Computed values

TPSS predicts that trigonal C4 Mo1 Si1 Ti2 in P3m1 (remark: doubtful: it includes the strain energy of another functional's geometry) has a ΔEf of -0.01 eV atom⁻¹. LDA predicts that rhombohedral Ge4 Ni2 Pt1 in R-3m (remark: doubtful: it includes the strain energy of another functional's geometry) has a ΔEf of -0.36 eV atom⁻¹. r²SCAN gives rhombohedral Cr2 Ni1 O6 Ti1 in R3 a ΔEf of -2.44 eV atom⁻¹. SevenNet-0 (machine-learned potential) gives Cd4Bi2O in I4/mmm (remark: doubtful: it relaxed to a cell whose proportions differ from the given one's by over 8%) a ΔEf of -0.16 eV atom⁻¹. r2SCAN+rVV10 gives Rh6PdCu in C2/m (remark: doubtful: it includes the strain energy of another functional's geometry) a ΔEf of 0.06 eV atom⁻¹. r²SCAN predicts that hexagonal As4 Mg1 Ni6 in P-6m2 (remark: doubtful: it includes the strain energy of another functional's geometry) has a ΔEf of -0.30 eV atom⁻¹. SevenNet-0 (machine-learned potential) gives orthorhombic Be1 Li2 Si1 Te4 in Ama2 a ΔEf of -0.45 eV atom⁻¹. PBEsol gives rhombohedral Al6 B1 Sb7 in R3m a ΔEf of 0.05 eV atom⁻¹.